Calculated properties

| compound | symmetry | case | theory | result |
|---|---|---|---|---|
| ScPtCd | Cmcm | - | r²SCAN | total magnetic moment per atom 0.00 μB per atom |
| Cr3N | P6322 | - | GGA-PBEsol | total magnetic moment per atom 0.00 μB per atom |
| MgZnGe2As4 | P2221 | - | r²SCAN+rVV10 | modulus of rigidity 35 GPa; Young's modulus of elasticity 89 GPa |
| ordered Cd0.75Zn0.25Se | P-43m | - | HSEsol | calculated E_gap 1.59 eV |
| Sc2Os3Al | P63/mmc | - | linear response in r²SCAN | electron-phonon coupling constant 1.04 |
| BaPdTe2 | Cmcm | temperature: 300 | Boltzmann equation in PET-MAD, on a structure that the potential relaxed and DFT didn't | average phonon thermal conductivity at 300 K from Boltzmann transport with an ML potential 0.71 W/m·K; κ_L along the highest-κ_L direction (BTE, MLIP, 300 K) 0.80 W/m·K; lowest principal lattice thermal conductivity (LTC) at 300 K from a phonon BTE calculation with a machine learning potential (MLP) 0.59 W/m·K; κ_L,max/κ_L,min at 300 K (MLIP, BTE) 1.35; mean lattice contribution to the thermal conductivity at 300 K with all elements monoisotopic (Boltzmann equation, machine-learnt potential) 0.72 W/m·K; average fractional linewidth Γ/ω at T = 300 K from the phonon BTE with an ML potential 4.40 % |
| Mg2Mn(CN2)3 | C2/m | - | r²SCAN | κ-weighted median phonon MFP (r2SCAN, BTE, 300 K) 31.4 nm; four-phonon scattering fraction for heat-carrying modes at 300 K from the Boltzmann transport equation with r2SCAN 16.0 % |
| B1 potassium iodide | - | - | G0W0 from r²SCAN (with r²SCAN's spin-orbit coupling added) | minimum vertical band gap from one-shot GW with spin-orbit coupling 6.27 eV; calculated difference between the direct and fundamental band gaps (G0W0+SOC) 0.00 eV |
| Rb11Ag3O5 | R-3m | - | r²SCAN+rVV10 | V/N 25.1 Å³ per atom |
| La4Sn5Ge2 | P2/m | - | r²SCAN | calculated E_gap 0.00 eV |
| SrLaBi2S4F2 | P4mm | - | r²SCAN | D_calc 6.04 g cm⁻³; energy above the convex hull of competing phases 47 meV/atom; D(E_F) 0.24 per eV per atom |
| Nb5Sn2Te2 | C2/m | (1 0 -1)-oriented surface | r²SCAN+rVV10 | surface energy 0.78 J m⁻² |